Computed values

Experimentally, MnSe (NaCl type, Fm-3m) has a band gap of 2.5 eV. At the PBEsol+DMFT level, MnSe (manganese monoselenide) in P6_3/mmc (remark: not the ground state) shows a calculated electronic band gap of 0.0 eV.

According to r2SCAN+rVV10, the (11-20) surface of LiRaFeF6 in P312 (5.3 Å film) has an E_vac − E_CBM of 4.3 eV.

According to DD-r2SCANH, Ag3NO3Se in R3c has a calculated largest spacing between adjacent energy levels near the Fermi level of 2.345 eV and a calculated HOMO-LUMO gap of 2.345 eV.

According to PET-MAD-S 1.6 (machine-learned potential), a neutral Sb-on-Ti antisite defect (14-fold site) in Ti6CoSb2 in P-62m (relative to the pure elements, supercell of 27 atoms) has an E_f of 0.6 eV.

According to r2SCAN meta-GGA, SrWGaO5 in C2/c has an a-axis lattice constant of 6.872 angstrom, a length of lattice vector b of 9.154 angstrom and a lattice parameter c of 7.447 angstrom.

According to r2SCAN meta-GGA, a neutral interstitial N atom in tetragonal caesium superoxide (supercell of 24 atoms, under cesium-rich conditions) has an E_f of -1.1 eV.

At the r2SCAN meta-GGA level, Ca3LaZn8 in P3 shows an a-axis lattice constant of 5.605 angstrom and a lattice parameter c of 8.768 angstrom.

When undoped Ag2MnSnS4 (monoclinic) is measured, the band gap is 2.0 eV. According to HSE12s, a Bi substitutional on Sn in Ag2MnSnS4 in I-4 (1 of 4 replaced) has a calculated largest spacing between adjacent energy levels near the Fermi level of 0.879 eV, a calculated HOMO-LUMO gap of 0.486 eV, a net spin magnetization integrated over the cell of 1 Bohr magnetons and a largest single-site spin moment (m_max) of 4.499 Bohr magnetons.

According to MACE-MPA-0 (machine-learned potential), V substituting for Cr in C15 NbCr2 in Fd-3m (1 in 16) has a substitution energy E_sub of -0.4 eV.

According to r2SCAN meta-GGA, In5Ga2P3Sb4 in Cm has an a-axis lattice constant of 7.542 angstrom, a length of lattice vector b of 4.355 angstrom and a lattice parameter c of 25.22 angstrom.

According to HSE06 hybrid DFT, the YAlCO(11-20) surface in P6_3mc (3.4 Å thick film) has a calculated electronic band gap of 2.2 eV.

According to r2SCAN meta-GGA, the Ba3RhC3N3(0001) surface in P6_3/m (8.6 Å thick film) has a specific surface energy of 0.6 J/m^2.

According to r2SCAN+rVV10, a neutral Ge-site vacancy (site 4 of 6) in ordered Sn0.4375Ge0.375Si0.1875 in Pm (relative to the pure elements, supercell of 32 atoms) has an E_f of 0.9 eV.

According to rev-vdW-DF2, the Hf4SbAsP2(11-20) surface in P-6m2 (9.3 Å thick film) has a work function of 4.3 eV.

According to rMS-RPBEl, MgLa2SiO6 in I4/m has a m_h* (harmonic average over directions) of 1.447 m0.

According to DFT (PBEsol), Ru substituting for Ti in Ti2NbVO8 in Immm (1 in 8) has a substitution energy E_sub of 5.6 eV.

At the r2SCAN meta-GGA level, NbAu2 in P6/mmm shows a ΔE_f of -0.2 eV atom⁻¹.

According to r2SCAN meta-GGA, the Bi2Si2O7(110) surface in C2/m (11.1 Å thick film) has a specific surface energy of 0.6 J/m^2.

According to HSE06+D3(BJ), P substituting for S (site 5 of 10) in W4MoS10 in R3m (1 in 30) (remark: doubtful) has a calculated largest spacing between adjacent energy levels near the Fermi level of 0.465 eV.

At the MS-B86bl level, Hf2As in P4/nmm shows a refractive index at 589 nm of 3.362, a refractive index at 193 nm of 1.891 and an imaginary part of the refractive index at 193 nm of 2.503.

According to PBEsol+U+SOC, the SmAu2Si2(100) surface in I4/mmm (4.3 Å thick film) has a density of states within about 0.2 eV of the Fermi energy of 0.629 states/eV per atom, a largest single-site spin moment (m_max) of 5.707 Bohr magnetons and a magnitude of the largest atomic orbital magnetic moment of 1.448 Bohr magnetons.

At the r2SCAN meta-GGA level, the (100) surface of Pt5Zn2Al in Pbam (13.5 Å film) shows a mean nearest-neighbour (NN) spacing of 2.563 angstrom, a separation of the film's two opposite outermost atomic planes of 12.48 angstrom and a separation of the closest pair of atoms of 2.455 angstrom.

At the MS0 level, a neutral Al-site vacancy (site 1 of 3) in Ba2Al4Si3Ge in P-4m2 (supercell of 30 atoms) shows a density of states within about 0.4 eV of the Fermi energy of 0.260 states/eV per atom.

According to r2SCAN meta-GGA, a neutral B interstitial in BaRh2B2 in I4/mmm (25-atom cell) has a maximum host-atom displacement Δr_max of 0.452 angstrom.